Computed values

formula; system; functional; remark; result
gas-phase abstraction Ni(Me-amd)2 + H → Ni(CH3NC(CH3)NCH2)(Me-amd) + H2; Me-amd: N,N'-dimethylacetamidinate; r2SCAN-D4//ωB97X-D3(BJ); "the same calculation in ωB97M-V missed its lab check on activation energies; spin-contaminated"; activation enthalpy at 298 K (from separated reactants, doublet path) -58.1 kJ/mol
Si(111) slab with H atoms on the remaining surface sites; gain peak (mostly the symmetric B-H stretch of BH2 bonded to Si) in the infrared difference spectrum (after less before, reacting groups only, field normal to the surface, 20 cm-1 line width) of the step BH3(g) → BH2* + H* (at two neighbouring top atoms (bare Si and bare Si)), computational cell 1.2 nm² in area; r2SCAN+rVV10; "not checked against measurements; the product may have lower forms"; infrared intensity gained (per cell, as that of one line of the same height) 28 km/mol
amorphous SiO2 with a surface OH density of 4.1 nm⁻²; band of the O-H stretch of hydrogen-bonded OH bonded to Si (one mode per cell) at the reacting site after the step O-H* + O-HfBr3* → (O)2HfBr2* + HBr (earlier: HfBr4 binds at O-H and loses Br as HBr), computational cell 1.5 nm² in area; GGA-PBEsol; "one small patch, and a learned potential made the glass; the product may have lower forms"; mean length of the stretching bonds 0.989 Å
diamond(111), with one H on each top C atom, after replacing 18.3 H per nm² by F; periodic surface cell, 0.88 nm² in area; r2SCAN+rVV10; this method missed its lab check on level shifts; shift of the vacuum level from the unmodified surface (against the potential deep in the slab) 4.69 eV
(2×1)-reconstructed Si0.5Ge0.5(100) surface with each dimer atom terminated by one chlorine atom; "etch step (*Si)GeCl3 + *Si-Cl → *Si-*Si + GeCl4(g), where the two that stay were already bonded before the step (GeCl4 leaving, with a neighbour's Cl; once the site has reacted with 2 HCl), Ge site with initial Ge-Cl bond lengths of 2.15, 2.15 and 2.15 Å and Ge-Si of 2.43 Å, cleavage of the 2.43 Å bond, 1.22 nm² surface cell"; HSE06-D3(BJ)//r2SCAN+rVV10; "includes the strain of a crowded layer; its k-points omit Γ, so the gap may be too wide; one random arrangement of the alloy"; "computed gap of the thin slab with its surface states (before the step) 2.00 eV; highest occupied level of the slab (before the step, relative to vacuum) -6.61 eV; lowest unoccupied level of the slab (before the step, relative to vacuum) -4.61 eV; computed gap of the thin slab with its surface states (at the transition state) 0.68 eV"
gas-phase dissociative ionization e⁻ + Pt(CO)3(NMe3) → Pt(CO)2(NMe3)⁺ + CO + 2 e⁻; -; r2SCAN-D4//ωB97X-D3(BJ); not checked against measurements; thermochemical threshold energy at 0 K 8.21 eV
La2Hf2O7 in non-crystalline form; reaction Hf-O + H2 → Hf-H + H-O of one molecule with one Hf-O bond, for the bond with the lowest-energy transition state found; PBE0-D3(BJ) on r2SCAN+rVV10 geometries; "barely checked against measurements; a learned potential made the glass; probably about 0.2 eV too low, to judge by coupled cluster on molecules; the search is unsure in glasses with a metal; the molecule may have easier ways to react"; activation barrier (from the molecule's lowest state beside the bond) 0.14 eV
missing oxygen atom in amorphous In-W oxide with an In-to-W atomic ratio of 5:1; E_F at the CBM, referenced to ½O2; HSE06 (relaxed in HSE06); "a learned potential made the glass; not checked against measurements; single trapped electrons weren't searched, and may be lower in hybrids"; standard deviation over sites of the formation energy (charge +2) 0.60 eV